Calculated properties

O_C (site 1 of 2) in monoclinic HfTa2C3 (hafnium tantalum carbide) (space group C2/m) (1 in 15) was studied in PBE, where its density of states within about 0.4 eV of the Fermi level equals 0.280 states/eV per atom.
Within LDA, cubic NiPS (space group P2_13) is found to have a density of states within about 0.4 eV of the Fermi level of 0.519 states/eV per atom.
trigonal Pd5AuAl9 intermetallic (space group P31m) (middle pair) was studied in PBE, where its density of states within about 0.4 eV of the Fermi level equals 0.226 states/eV per atom and its interaction energy of the pair (negative for attraction) equals 0.064 eV.
Sr_Ca in trigonal AsCaMn2P (space group P3m1) (1 in 6) was studied in LDA, where its density of states within about 0.4 eV of the Fermi level equals 0.762 states/eV per atom, its spin polarisation near the Fermi level equals 0.94 %, its net spin moment of the cell equals 19.85 μB and its largest spin moment on one atom equals 1.672 μB.
Within r2SCAN, Mg_Ti in B27-titanium monoboride (1 in 16) is found to have a density of states within about 0.4 eV of the Fermi level of 0.477 states/eV per atom.
An ultrathin sheet of CdNi3O4 (cadmium nickel oxide) was studied in PBE, where its density of states within about 0.4 eV of the Fermi level equals 0.701 states/eV per atom, its spin polarisation near the Fermi level equals -55.89 % and its largest spin moment on one atom equals 0.998 μB.
Within WC, In_Ge in hexagonal AlC2GeTi4 (space group P-6m2) (1 in 4) is found to have a density of states within about 0.4 eV of the Fermi level of 0.363 states/eV per atom.
P substituting for C in Ta3Nb3C2B4 (space group P-3m1) (1 in 6) was studied in r2SCAN, where its density of states within about 0.4 eV of the Fermi level equals 0.280 states/eV per atom.
Bi_Tl in cubic Zr3Tl intermetallic (space group Pm-3n) (1 in 8) was studied in PBE, where its density of states within about 0.4 eV of the Fermi level equals 1.028 states/eV per atom.
O_N in hexagonal molybdenum mononitride (space group P6_3/mmc) (1 in 16) was studied in PW91, where its density of states within about 0.4 eV of the Fermi level equals 0.458 states/eV per atom.
Bi_Ge (site 1 of 2) in monoclinic GeSi3Ti2 (space group P2) (1 in 6) was studied in PBE, where its density of states within about 0.4 eV of the Fermi level equals 0.353 states/eV per atom.
Within WC, a neutral Ru vacancy (next to 8 Al, 1 Cu and 5 Ru) in RuCuAl2 (space group Amm2) (24-atom cell) is found to have a density of states within about 0.4 eV of the Fermi level of 0.326 states/eV per atom.
V_Ti^{×} in rhombohedral COTi2 (space group R-3m) (28-atom cell) was studied in PBEsol, where its density of states within about 0.4 eV of the Fermi level equals 0.335 states/eV per atom.
Ag_Pd in palladium (12.5% Ag) was studied in PBEsol (remark: doubtful), where its density of states within about 0.4 eV of the Fermi level equals 1.308 states/eV per atom.
Within PBE, Ga_Si in monoclinic C2GeSi2Sn (space group Cm) (1 in 10) is found to have a density of states within about 0.4 eV of the Fermi level of 0.148 states/eV per atom.
Within PBEsol, Ge substituting for Si (next to 4 Mo, 2 Si and 4 W) in W2Mo3Si3 (space group C2/c) (1 in 12) is found to have a density of states within about 0.4 eV of the Fermi level of 0.588 states/eV per atom.